Simulation summary

| Formula | Space group | Case | Method | Remark | Result |
|---|---|---|---|---|---|
| Hf0.5Zr0.5O2 (Pca2₁) doped with Sn at 6.25% of the cation sublattice | - | polar-phase (111) in-plane lattice, ε∥ = -2%, this phase in its lowest-energy epitaxial orientation, single quasirandom Hf15Zr15Sn2O64 supercell | HSE06 on r²SCAN+rVV10 geometries | not checked against measurements | calculated VBM–CBM gap (counting any defect levels) 5.5 eV |
| clean β-Ga2O3(010) | - | reaction H2 → H* + H* (dissociative adsorption), A = 1.37 nm² per surface cell | ωB97M-V//r²SCAN+rVV10 | r2SCAN+rVV10 missed its lab check on barriers; a product with both H on O may be much lower | reverse reaction barrier 1.00 eV |
| B1 magnesia | - | Pd diffusing interstitially, path: the lowest for long-range travel, charge +2 | HSE06 hybrid DFT | not checked against measurements | migration barrier 1.00 eV; migration volume (positive if pressure raises the barrier) -2.1 Å3; dE_m/dε for in-plane biaxial strain, (001) plane (ε > 0 in tension, min. over orientations) -87 meV/%; dE_m/dε for in-plane biaxial strain, (001) plane (ε > 0 in tension, max. over orientations) 87 meV/%; lowest (signed) strain coefficient of the migration energy among orientations, under uniaxial tension along [110] -62 meV/%; highest change in migration barrier per unit tensile strain over all orientations, uniaxial stress along [110] 45 meV/% |
| orthorhombic silicon carbodiimide nitride (Si2CN4) | Aea2 | Bi at the Si position | DD-RSH-CAM | this method missed its lab check on levels | E_ZPL (electron capture, initial charge 0) 4.98 eV; relaxation energy for electron capture in charge state 0 0.75 eV; mean phonon energy ħω for electron capture at q = 0 104 meV; classical activation energy for non-radiative electron capture by a centre of charge 0 5.96 eV; Eem (radiative e⁻ capture, initial charge 0) 4.23 eV; photoluminescence linewidth at 300 K for recombination of a conduction-band electron with the defect in charge state 0 0.67 eV |
| interstitial H near the interface of ZrO2/SiO2 on Si(001) | - | 0.7 Å into the amorphous SiO2 from interface 1, the upper (001) face of Si against SiO2, bonded to 2 Si at charge +1, bonded to 1 Zr at charge -1 | r2SCAN meta-GGA | one site in one model; its rebonding leaves an atom further out short of a bond; its depth differs with its charge; the same calculation in HSE06 missed its lab check | effective U for charge state 0 -1.23 eV |
| bare wurtzite ZnO(10-10) | - | reaction AlCl3 → AlCl2* + Cl* (dissociative adsorption), in-plane supercell area of 1.34 nm² | r²SCAN+rVV10 | so low a frequency is only rough | lower limit for the imaginary reaction-coordinate frequency of the activated complex 62 cm^-1 |
| the gas-phase oxidative addition RhH(CO)3 + HF → RhH2F(CO)3 | - | - | transition-state theory with Eckart tunneling on CCSD(T)//ωB97X-D3(BJ) | the same calculation in ωB97M-V missed its lab check on rates; may be far slower at low pressure; its basis overbinds saddles with such heavy atoms, so the barrier is probably too low | log10 of the bimolecular rate constant in cm³/(molecule·s) at 100 °C (high-pressure limit) -32.8; log10 of the bimolecular rate constant in cm³/(molecule·s) at 200 °C (high-pressure limit) -28.7; log10 of the bimolecular rate constant in cm³/(molecule·s) at 300 °C (high-pressure limit) -25.9; log10 of the bimolecular rate constant in cm³/(molecule·s) at 400 °C (high-pressure limit) -24.0 |
| gas-phase dissociative ionization e⁻ + YH(tBu)2 → YH(tBu) + tBu⁺ + 2 e⁻ | - | - | ωB97M-V//ωB97X-D3(BJ) | not checked against measurements | thermochemical reaction threshold ΔE(0 K) 9.16 eV |